In3AlGa2Se6, freestanding sheet
functional: PBEsol
remark: doubtful
CBM depth below vacuum: 4.4 eV

InGa2P3(110) surface in No. 36, 7.7 Å film
functional: PBEsol
CBM depth below vacuum: 3.8 eV

GeSi3H, sheet
functional: PBE
CBM depth below vacuum: 3.8 eV

zinc-blende cadmium telluride(110) surface in No. 216, 4.6 Å film
functional: PBE
CBM depth below vacuum: 3.3 eV
measured: CdTe (cubic, F-43m): electron affinity = 4.28 eV

ordered MgSbSe1.5S1.5, freestanding sheet
functional: PBE
remark: doubtful
CBM depth below vacuum: 4.8 eV

ordered Sn0.5Ge0.5O2(100) surface in No. 31, 7.7 Å film
functional: PBE
CBM depth below vacuum: 6.1 eV

lanthanum oxyselenide(11-20) surface in No. 164, 8.1 Å film
functional: PBEsol
CBM depth below vacuum: 2.0 eV

ordered Sn0.75Ge0.25(11-20) surface in No. 156, 6.8 Å film, hydrogen-capped
functional: PBE+D3(BJ)
CBM depth below vacuum: 3.7 eV

tin(II) sulfide(010) surface in No. 62, 4.0 Å film
functional: HSE06@PBE
CBM depth below vacuum: 3.7 eV
measured: SnS (Pnma): electron affinity = 3.65 eV (single crystal, 300 K, XPS and IPES)

InCu3O2(0001) surface in No. 166, 6.5 Å film
functional: WC
CBM depth below vacuum: 3.7 eV

Mo3S4Se2 in No. 8, freestanding sheet, 2 layers
functional: HSE06@PBE
remark: doubtful
CBM depth below vacuum: 3.7 eV

barium diselenide(010) surface in No. 15, 9.6 Å film
functional: r2SCAN
CBM depth below vacuum: 3.3 eV

ordered Ge0.5Si0.5O2(100) surface in No. 65, 6.1 Å film
functional: HSE06@PBE
CBM depth below vacuum: 4.3 eV

ordered In0.5Ga0.5Sb(11-20) surface in No. 156, 6.7 Å film
functional: PBEsol
CBM depth below vacuum: 4.5 eV

ordered InSe0.5S0.5(100) surface in No. 31, 6.1 Å film
functional: HSE06@PBE
CBM depth below vacuum: 4.6 eV

BeMgO2(11-20) surface in No. 156, 4.5 Å film
functional: HSE06@PBE
CBM depth below vacuum: 1.9 eV

W4S3O5, neutral missing oxygen atom (V_O) (site 3 of 4) in a sheet, 36-atom cell
functional: r2SCAN
remark: doubtful
CBM depth below vacuum: 4.3 eV

zinc tin antimonide, (110)-oriented film, about 9 Å thick, with P for the outermost Sb
functional: PBE+D3
CBM depth below vacuum: 4.5 eV

BaBiO2Cl(100) surface in No. 63, 11.6 Å film
functional: r2SCAN+D3(BJ)
CBM depth below vacuum: 3.9 eV

CdHgZnSe3(11-20) surface in No. 156, 4.3 Å film
functional: PBEsol
CBM depth below vacuum: 3.8 eV

Mg2CdHg2S2Te3 in Cm, (010) surface, 6.5 Å film
functional: r2SCAN
CBM depth below vacuum: 3.7 eV

brookite (titania), (010) surface, 13.8 Å film
functional: PBEsol
CBM depth below vacuum: 5.5 eV
measured: TiO2 (phase not stated): electron affinity = 3.9 eV

Ga2AlPAs2 in P3m1, (11-20) surface, 6.0 Å film
functional: PBE
CBM depth below vacuum: 4.8 eV

zinc-blende cadmium selenide(110) surface, 8.8 Å film
functional: PBEsol
CBM depth below vacuum: 4.5 eV
measured: CdSe (hexagonal, P63mc): electron affinity = 4.95 eV

ZrSi3O8(100) surface in No. 65, 9.1 Å film
functional: rSCAN
CBM depth below vacuum: 4.7 eV

ZrPtSe2Te2 in No. 6, freestanding sheet, 1 layer
functional: r2SCAN+rVV10
remark: doubtful
CBM depth below vacuum: 4.8 eV

Hf2ZrS6, freestanding sheet
functional: r2SCAN
CBM depth below vacuum: 5.2 eV

lithium zinc thiophosphate(100) surface in No. 82, 14.3 Å film
functional: PBE
CBM depth below vacuum: 3.4 eV

cassiterite (stannic oxide), (001) surface, 8.0 Å film
functional: WC
CBM depth below vacuum: 5.9 eV
measured: SnO2 (P42/mnm): electron affinity = 4.8 eV

InGa2Sb3 in Imm2, (100) surface, 6.6 Å film
functional: PBEsol
CBM depth below vacuum: 4.6 eV

ordered In0.5Al0.5As0.5Sb0.5(11-20) surface in No. 156, 13.0 Å film
functional: PBEsol
CBM depth below vacuum: 4.1 eV

BaNCSCl in P21/m, (010) surface, 6.9 Å film
functional: PBE0@PBE
CBM depth below vacuum: 0.8 eV